crystal  space group  case  observed  theory  remark  result
Pb2Mg4SSe5  P3m1  on the lattice of Pb2Cd4SSe5  -  r2SCAN  -  calculated smallest direct gap 1.562 eV
trigonal Se  -  uniaxial [11-20] strain of +4.5%, laterally clamped  unstrained Se (trigonal, P3121): hole mass = 1.4 m_e (density-of-states)  MS2  doubtful  hole mass (harmonic mean over directions) 0.443 m_e
Sn3HgS4  P-43m, cubic  -  -  r²SCAN-L  -  volume 32.1 Å³/atom
AsSe  P21/c  +2% uniaxial strain along [010], other dimensions held  unstrained AsSe (amorphous): optical gap = 1.55 eV (298 K, glass; edge at 15% transmission, 0.178 cm thick (absorption about 8 cm-1), optical transmission)  LDA  -  calculated band gap 1.08 eV
CuCoP2O7  C2  at 8 GPa  -  r²SCAN0  doubtful  net magnetic moment 0.36 μB/atom
ScSiGe  Cmcm, orthorhombic  lattice parameters set to ScAlGe values  -  r2SCAN  -  mean distance to the nearest neighbour 2.752 Å; mean distance from the Si site to its 12 nearest neighbours 2.939 Å
SeO3  R-3c, rhombohedral  -  -  r2SCAN  -  elastic constant C44 217.8 GPa; Poisson's ratio (Hill average) 0.120; longitudinal speed of sound in a polycrystal 7.827 km/s; transverse speed of sound in a polycrystal 5.143 km/s; elastic Debye temperature 790.5 K
MgSnCSe  Aem2  -  -  MACE-MPA-0 (machine-learned potential)  -  formation energy 0.06 eV/atom
MnGe  P213  -  -  PBEsol+DMFT  -  largest lasting moment of a d shell in the paramagnet 1.259 μB; largest instantaneous moment of a d shell 2.288 μB; mass enhancement of the quasiparticles 2.714
HfFeH  Pmma, orthorhombic  -  -  r2SCAN  -  net magnetic moment 0.33 μB/atom
MgCdSn4O6  Pm, monoclinic  -2% (001) biaxial strain  -  r²SCAN+D3(BJ)  -  lattice constant a 5.552 Å; lattice constant b 3.887 Å; lattice constant c 9.510 Å; density 5.728 g/cm³; mean distance to the nearest neighbour 2.087 Å; shortest distance from Mg to its first shell of neighbours 1.940 Å
Na4GaCl5  C2/m, monoclinic  -  -  PBEsol  -  formation energy -1.61 eV/atom
LaAu4In2  I4/mmm, tetragonal  -  -  PET-MAD-S 1.6 (machine-learned potential)  -  shear modulus (Hill average) 20.70 GPa; Young's modulus (Hill average) 57.67 GPa; elastic constant C11 149.3 GPa; elastic constant C12 78.21 GPa; elastic constant C13 57.93 GPa; elastic constant C33 128.5 GPa
Ag2InSbSe4  Cmme, orthorhombic  -  -  MS-B86bl  -  calculated band gap 0.00 eV
Mn5Ir4  I4/mmm, tetragonal  under 3 GPa pressure  -  HSE06  not the ground state; doubtful: the cell isn't fully relaxed  density of states within about 0.2 eV of the Fermi level 0.691 states/eV per atom; spin polarisation near the Fermi level 1.99 %; largest spin moment on one atom 4.158 μB
Ti3As  Pm-3n  -  -  r2SCAN  -  density 5.777 g/cm³; mean distance to the nearest neighbour 2.578 Å; lattice constant a 5.008 Å; mean distance from the Ti site to its 14 nearest neighbours 2.910 Å
Fr5BrClI3  P1, triclinic  40% unlike-species pairs, P1 ordering  -  PBEsol  -  formation energy -1.70 eV/atom
KVN2  Fd-3m, cubic  -  -  PET-MAD-S 1.6 (machine-learned potential)  without LO-TO splitting  highest zone-center phonon frequency 1091 cm-1
Au5Zn4Al  P4/mmm, tetragonal  -  -  r2SCAN  -  volume 15.7 Å³/atom
CaTa7O9  P4/mmm, tetragonal  -  -  rSCAN  -  density of states within about 0.4 eV of the Fermi level 0.197 states/eV per atom
Zr4AsSe5  C2/m  -2.4% biaxial strain in the (001) plane  -  r2SCAN  -  lattice constant a 16.18 Å; lattice constant b 3.725 Å; lattice constant c 7.809 Å; density 6.010 g/cm³; mean distance to the nearest neighbour 2.651 Å; shortest distance from Zr to its first shell of neighbours 2.637 Å
TiMoS2Se2  P3m1, trigonal  -  -  MGGAC  -  calculated band gap 0.00 eV
SnGeO4  I-4  -  -  r2SCAN  -  median energy of the optical transitions 9.568 eV
CuGaTe2  P-4m2  -  CuGaTe2 (I-42d): band gap = 1.24 eV (300 K, p-type)  mBEEF  doubtful: the gap is so narrow that the bands may be crossed or inverted  calculated band gap 0.11 eV
Na2H11PO8  Pmn21, orthorhombic  under uniaxial strain of +3% in the [100] direction  -  OFR2  -  calculated band gap 5.30 eV
NbPt2Ni  I4/mmm, tetragonal  -  -  PET-OMat-S (machine-learned potential)  -  formation energy -0.58 eV/atom
LiNbO3-type MgTiO3  -  -  -  r2SCAN  doubtful  mean electron effective mass 1.93 m_e
Ca2Cu3AlGe4  P-4m2, tetragonal  -  -  PET-OMat-S (machine-learned potential)  -  bulk modulus 74 GPa
MnGa6  Cmcm, orthorhombic  -  -  WC  -  density of states within about 0.4 eV of the Fermi level 0.333 states/eV per atom
Ag2ZnSiS4  Pc  at 1.5 GPa  -  HSE06  -  volume 20.6 Å³/atom
LaCuO3  R-3c, rhombohedral  -  -  WC  -  density of states within about 0.2 eV of the Fermi level 0.268 states/eV per atom
Sc4ZrFe5  P4/mmm  at 4 GPa  -  r²SCAN+rVV10  doubtful  net magnetic moment 0.74 μB/atom